Calculated properties

When S at the Σ9 (114)[1-10] symmetric tilt boundary in face-centred cubic Ir (solute coverage 0.8 atoms/nm²) is calculated with GGA-PBEsol (remark: the same calculation in r2SCAN missed its lab check; a lower structure may exist), the minimum segregation energy over all sites, relative to the most stable bulk Ir site (negative if bound) is -1.69 eV.

We ran r²SCAN on Pt diffusion along the coincidence interface of Ir(111) with Ti-terminated TiN(111) (matched at 16:13 surface cells, rotated by 13.9°, TiN strained by 0.8% and 0.8%) (remark: this method missed its lab check; an idealized interface; metastable, as the host can rebuild around the defect) and found that its segregation energy from the Ir lattice interior, most stable bulk site as reference (negative = stable segregation) is -0.36 eV.